Task: estimate the r²SCAN result for PdPtSi$_2$ in P2$_1$/m (+1.2% biaxial strain in the (010) plane).
Answer: distance from palladium to the furthest atom in its first coordination sphere 2.918 angstrom and strain perpendicular to the (010) plane -1.409 %

Task: estimate the r²SCAN result for PdSn$_3$ in Cmce (+2% biaxial strain in the (100) plane).
Answer: distance from palladium to the furthest atom in its first coordination sphere 2.939 angstrom and strain perpendicular to the (100) plane -1.630 %

Task: estimate the r²SCAN result for NbPd$_2$ in Immm.
Answer: distance from palladium to the furthest atom in its first coordination sphere 2.832 angstrom

Q: What does GGA-PBEsol give for FeMn$_3$Pd$_4$ in P2/m (+0.5% biaxial strain in the (001) plane)?
A: The distance from palladium to the furthest atom in its first coordination sphere is 2.921 angstrom and the strain perpendicular to the (001) plane is -0.366 %.

Q: What does r²SCAN give for TiPd3 in Pmmn (+3% biaxial strain in the (001) plane)?
A: The distance from palladium to the furthest atom in its first coordination sphere is 2.881 angstrom and the strain perpendicular to the (001) plane is -2.826 %.

Task: estimate the GGA-PBEsol result for FeNiPd$_2$ in P2/m (at 4 GPa).
Answer: distance from palladium to the furthest atom in its first coordination sphere 2.659 angstrom and relative volume change -1.834 %

Task: estimate the GGA-PBEsol result for CaCePd2As2 in Pmma, no. 51.
Answer: distance from palladium to the furthest atom in its first coordination sphere 2.495 angstrom

Q: What does HSE06+D3 give for C6H12N2PdS4 in P-1 (at 6 GPa)?
A: The distance from palladium to the furthest atom in its first coordination sphere is 2.317 angstrom and the relative volume change is -22.05 %.

Q: What does r²SCAN give for MnPd$_4$ in P-1 (+0.5% uniaxial strain along [010])?
A: The distance from palladium to the furthest atom in its first coordination sphere is 2.784 angstrom and the mean transverse normal strain is -0.173 %.

Task: estimate the GGA-PBEsol result for MnPd4Cu3Ni in Fmm2 (at 6 GPa).
Answer: distance from palladium to the furthest atom in its first coordination sphere 2.759 angstrom and relative volume change -2.986 %

Q: What does r²SCAN give for Pd$_3$Si$_4$ in C2/m (+1% biaxial strain in the (100) plane)?
A: The distance from palladium to the furthest atom in its first coordination sphere is 2.741 angstrom and the strain perpendicular to the (100) plane is -1.066 %.

Task: estimate the r²SCAN result for SrPd5Ge2 in Immm.
Answer: distance from palladium to the furthest atom in its first coordination sphere 3.028 angstrom

Q: What does r²SCAN give for AlLuPd in Pnma (+1.5% uniaxial strain along [001])?
A: The distance from palladium to the furthest atom in its first coordination sphere is 2.987 angstrom and the mean transverse normal strain is -0.561 %.

Task: estimate the r²SCAN result for PdV$_5$ in C2/m (-2.25% biaxial strain in the (001) plane).
Answer: distance from palladium to the furthest atom in its first coordination sphere 3.015 angstrom and strain perpendicular to the (001) plane 2.235 %

Q: What does GGA-PBEsol give for Co$_2$In$_2$Pd$_3$ in C2/m (-3% biaxial strain in the (100) plane)?
A: The distance from palladium to the furthest atom in its first coordination sphere is 2.965 angstrom and the strain perpendicular to the (100) plane is 4.114 %.

Task: estimate the r²SCAN result for Pd$_8$Sn$_3$ in C2/m (+4.5% uniaxial strain along [100]).
Answer: distance from palladium to the furthest atom in its first coordination sphere 2.944 angstrom and mean transverse normal strain -1.887 %

Q: What does GGA-PBEsol give for Co$_2$Cu$_3$Pd$_2$ in Imm2 (-1% uniaxial strain along [100])?
A: The distance from palladium to the furthest atom in its first coordination sphere is 2.619 angstrom and the mean transverse normal strain is 0.331 %.

Q: What does GGA-PBEsol give for Co$_6$PdPt$_5$ in Immm (+2.4% biaxial strain in the (001) plane)?
A: The distance from palladium to the furthest atom in its first coordination sphere is 2.689 angstrom and the strain perpendicular to the (001) plane is -2.592 %.

Q: What does r²SCAN give for Cu$_2$Pd$_2$Sn in C2/m (+2% biaxial strain in the (001) plane)?
A: The distance from palladium to the furthest atom in its first coordination sphere is 2.902 angstrom and the strain perpendicular to the (001) plane is -3.267 %.

Q: What does r²SCAN give for Ba$_2$PdRhSn$_4$ in Amm2 (+3% biaxial strain in the (100) plane)?
A: The distance from palladium to the furthest atom in its first coordination sphere is 2.796 angstrom and the strain perpendicular to the (100) plane is -3.047 %.

Q: What does r²SCAN give for Ge$_2$NiPd in P2$_1$/m (-1.2% uniaxial strain along [001])?
A: The distance from palladium to the furthest atom in its first coordination sphere is 2.928 angstrom and the mean transverse normal strain is 0.424 %.

Q: What does r²SCAN give for PtPd3Ni2Si3 in Amm2?
A: The distance from palladium to the furthest atom in its first coordination sphere is 2.890 angstrom.

Task: estimate the r2SCAN+rVV10 result for HfPd$_2$Se$_6$ in C2/m (-2% biaxial strain in the (010) plane).
Answer: distance from palladium to the furthest atom in its first coordination sphere 2.547 angstrom and strain perpendicular to the (010) plane 0.815 %

Task: estimate the r²SCAN result for Pt2Pd5 in C2/m (+2% biaxial strain in the (001) plane).
Answer: distance from palladium to the furthest atom in its first coordination sphere 2.839 angstrom and strain perpendicular to the (001) plane -2.714 %

Task: estimate the GGA-PBEsol result for Mn$_3$Ni$_7$PdPt in Pmmm (at 3 GPa).
Answer: distance from palladium to the furthest atom in its first coordination sphere 2.637 angstrom and relative volume change -1.330 %